Calculated properties

At the HSE06 level, ZnHg3MgTe5 [Cm] shows a calculated largest energy gap near the Fermi level of 0.582 eV and a calculated E_gap (HOMO-LUMO) of 0.582 eV. At the HSE06 level, a neutral Li vacancy in LiLuS2 [R-3m] (28-atom cell) shows a calculated largest energy gap near the Fermi level of 3.016 eV and a calculated E_gap (HOMO-LUMO) of 0.000 eV. According to revPBE0, AgNaRbSb [P21/m] has a calculated largest energy gap near the Fermi level of 1.728 eV and a calculated E_gap (HOMO-LUMO) of 1.728 eV. According to r2SCAN+D3(BJ), Bi(Te)⁰ in Bi2Sr3S4Te2 [R-3m] (33 atoms per supercell) (remark: doubtful: the moment doesn't fit the electron count, so bands are partly filled on this k-mesh) has a calculated largest energy gap near the Fermi level of 0.958 eV and a calculated E_gap (HOMO-LUMO) of 0.000 eV. At the GW (G₀W₀@r2SCAN) level, Sb substituting for Cu in Cu2ZnSiSe4 [Pmn21] (1 in 8) shows a calculated largest energy gap near the Fermi level of 0.981 eV and a calculated E_gap (HOMO-LUMO) of 0.981 eV. In the lab, undoped Cu2ZnSiSe4 (wurtz-stannite, Pmn21) shows a band gap of 2.2 eV (300 K, indirect). At the vdW-DF-cx level, ReIn13Se14 [R3] (remark: doubtful) shows a calculated largest energy gap near the Fermi level of 0.222 eV. According to r2SCAN, In(Cd) in Sn2ZnCdRb4 [C2/m] (dopant: In, 16.7%) has a calculated largest energy gap near the Fermi level of 0.316 eV and a calculated E_gap (HOMO-LUMO) of 0.000 eV. According to HSE06, calcium fluoride (CaF2) [P-62m] has a calculated largest energy gap near the Fermi level of 9.376 eV and a calculated E_gap (HOMO-LUMO) of 9.376 eV. In the lab, CaF2 (Fm-3m) shows a band gap of 12.1 eV. At the HSE06 level, a neutral P-on-Al antisite (site 2 of 3) in InAl5P6 [C222] (24-atom cell) shows a calculated largest energy gap near the Fermi level of 0.817 eV, a calculated E_gap (HOMO-LUMO) of 0.000 eV, a total spin magnetic moment of the cell of 0.000 μ_B and a maximum local spin moment of 0.000 μ_B. According to WC, Mg5ZnO6 [P4/mmm] has a calculated largest energy gap near the Fermi level of 2.922 eV and a calculated E_gap (HOMO-LUMO) of 2.922 eV. According to HSE06, V(O)⁰ (site 1 of 2) in WCoMg2O6 [R3] (40 atoms per supercell) (remark: doubtful) has a calculated largest energy gap near the Fermi level of 1.428 eV, a calculated E_gap (HOMO-LUMO) of 1.428 eV, a total spin magnetic moment of the cell of 10 μ_B and a maximum local spin moment of 2.659 μ_B. At the HSE06 level, Ba(Y) in AgYSe2 [P-421m] (dopant: Ba, 25%) shows a calculated largest energy gap near the Fermi level of 1.802 eV and a calculated E_gap (HOMO-LUMO) of 0.000 eV. At the TM level, ReMg7P4N12 [P1] (intermediate pair configuration) (remark: doubtful) shows a calculated largest energy gap near the Fermi level of 0.903 eV. According to PBE0-1/3, NpNa5O6 [C2/m] has a calculated largest energy gap near the Fermi level of 4.983 eV and a calculated E_gap (HOMO-LUMO) of 4.983 eV. According to PBEsol, Ge(Si)⁰ (site 4 of 5) in GeSi11 [P31m] (36 atoms per supercell) has a calculated largest energy gap near the Fermi level of 0.289 eV and a calculated E_gap (HOMO-LUMO) of 0.289 eV. At the HSE06 level, Sn(Bi) in Sr2ZnPBi [P-1] (substituted fraction x = 1/6) shows a calculated largest energy gap near the Fermi level of 0.569 eV and a calculated E_gap (HOMO-LUMO) of 0.000 eV. At the B3PW91 level, SnSc2MgN4 [Pmm2] shows a calculated largest energy gap near the Fermi level of 2.056 eV and a calculated E_gap (HOMO-LUMO) of 2.056 eV. According to HSE06, S(O) (next to 2 Al and 1 Ti) in tialite (aluminum titanate) (substituted fraction x = 1/30) has a calculated largest energy gap near the Fermi level of 3.859 eV and a calculated E_gap (HOMO-LUMO) of 3.859 eV. According to r2SCAN-L, Te(B) in zinc-blende boron phosphide [F-43m] (substituted fraction x = 1/27) (remark: doubtful: the moment doesn't fit the electron count, so bands are partly filled on this k-mesh) has a calculated largest energy gap near the Fermi level of 0.414 eV and a calculated E_gap (HOMO-LUMO) of 0.000 eV. Experiment gives undoped BP (adamantine, F-43m) a band gap of 2.0 eV (300 K). At the HSE06 level, Sb(Si) in ZnAg2SiTe4 [I-42m] (substituted fraction x = 1/5) (remark: doubtful) shows a calculated largest energy gap near the Fermi level of 0.592 eV and a total spin magnetic moment of the cell of 1 μ_B. At the r2SCAN level, ordered Hg0.25Zn0.75Te [R3m] shows a calculated largest energy gap near the Fermi level of 0.795 eV and a calculated E_gap (HOMO-LUMO) of 0.795 eV. According to HSE06, Bi(Nb) in NbLa3O7 [Cmcm] (substituted fraction x = 1/4) has a calculated largest energy gap near the Fermi level of 3.837 eV and a calculated E_gap (HOMO-LUMO) of 3.837 eV. In the lab, undoped NbLa3O7 (phase not stated) shows a band gap of 3.9 eV (powder). At the rVV10 level, V(At)⁰ (2-fold site) in HfAt4 [P-1] (30 atoms per supercell) shows a calculated largest energy gap near the Fermi level of 0.990 eV and a calculated E_gap (HOMO-LUMO) of 0.276 eV. At the r2SCAN0 level, GeSi5 [R3] shows a calculated largest energy gap near the Fermi level of 1.715 eV and a calculated E_gap (HOMO-LUMO) of 1.715 eV.